Calculated properties

crystal  symmetry  method  bulk modulus [GPa]
Cu2TeSe6  P-31m  DFT-HSE06  76